We ran r2SCAN+U on triclinic Li3MnV(PO4)3 (P-1) and found that its EFG tensor eigenvalue V_zz for Mn is 1.85 ×10²¹ V/m², its quadrupole asymmetry parameter for manganese is 0.26, its magnitude of the Mn quadrupole coupling constant is 14.7 MHz, its highest nuclear quadrupole resonance frequency of manganese is 4.36 MHz, its EFG tensor eigenvalue V_zz for V is 7.56 ×10²¹ V/m² and its quadrupole asymmetry parameter for vanadium is 0.14.
We ran r²SCAN on monoclinic Sr2EuReO6 (P2_1/c) and found that its europium site moment is 6.30 μB and its rhenium site moment is 0.71 μB.
When monoclinic Ta4Cr2Ge3C3 (C2/c) is calculated with r²SCAN, the occupation n_4p per Ge atom is 2.8, the centre of gravity of the occupied Ge 4p states with respect to the Fermi energy is -3.75 eV, the occupation n_2p per C atom is 3.3 and the centre of gravity of the occupied C 2p states with respect to the Fermi energy is -4.94 eV.
We ran r²SCAN on hexagonal Rb3ScSi2O7 (P6_3/mmc) and found that its conduction-band effective mass is 0.66 m₀.
We ran r2SCAN+U+rVV10 on Rb3LiCu2Br8 (C2/m) and found that its EFG tensor eigenvalue V_zz for Li is -0.119 ×10²¹ V/m², its quadrupole asymmetry parameter for lithium is 0.01, its magnitude of the Li quadrupole coupling constant is 0.115 MHz, its highest nuclear quadrupole resonance frequency of lithium is 0.057 MHz, its EFG tensor eigenvalue V_zz for Cu is -16.4 ×10²¹ V/m² and its quadrupole asymmetry parameter for copper is 0.34.
We ran r²SCAN on monoclinic Sr2GaNbO6 (C2/m) and found that its calculated density is 5.87 g/cm³.
We ran r²SCAN on rhombohedral La2Ni16Al (R3m) and found that its occupation n_5d per La atom is 2.5, its centre of gravity of the occupied La 5d states with respect to the Fermi energy is -2.91 eV, its occupation n_4f per La atom is 0.2, its centre of gravity of the occupied La 4f states with respect to the Fermi energy is -1.87 eV, its occupation n_3d per Ni atom is 8.8 and its centre of gravity of the occupied Ni 3d states with respect to the Fermi energy is -2.04 eV.
We ran r2SCAN+rVV10 shifted to the HSE06 gap on monoclinic ordered CuAlTe1.5Se0.5 (C2) and found that its static refractive index n(0) is 2.77, its electronic contribution to the dielectric constant is 7.68, its n at 589 nm is 3.10, its Δn (long-wavelength limit) is 0.014, its double refraction for 589 nm light is 0.045 and its direct absorption onset at α = 1 μm⁻¹ is 2.19 eV.